Simulation summary

compound & system & theory & remark & bulk in-plane stress parallel to the 3.85 Å cell axis at the film's strain (negative if compressive) [GPa] & in-plane normal stress of the equally strained bulk transverse to the 3.85 Å lattice vector (positive in tension) [GPa] & magnitude of the in-plane shear stress along the 3.85 Å cell edge in the bulk crystal at the same strain [GPa] & σ_surf along the 3.85 Å cell vector (tension-positive convention) [N/m] & in-plane surface stress normal to the 3.85 Å lattice vector (positive = tensile) [N/m] & absolute in-plane shear surface stress parallel to the 3.85 Å cell edge [N/m] \\
\hline
free-standing (0001) La2O3 slab (hexagonal, P-3m1) comprising 4 cation layers & indexed with a = 3.9 Å, b = 3.9 Å, c = 6.1 Å, clean slab biaxially strained by -2% & r²SCAN+rVV10 & not checked against measurements & -5.07 & -5.05 & 0.01 & 2.86 & 2.87 & 0.01 \\